Computed values

Compound  Symmetry  Case  Method  Remark  Bi 4f core-level shift with respect to Bi_Si in the +1 charge state [eV]
diamond cubic Si  Fd-3m  Bi_Si-Si_i associate, charge -1, atom: Bi with 7 Si at 2.52 to 3.24 Å, part of the defect  PBEsol ΔSCF on r2SCAN geometries  such values missed their lab check, which had only other elements; one k-point can split like atoms by about 0.3 eV; the frozen core may make Bi's shifts too large; less sure, as charge may have moved towards the hole  -1.56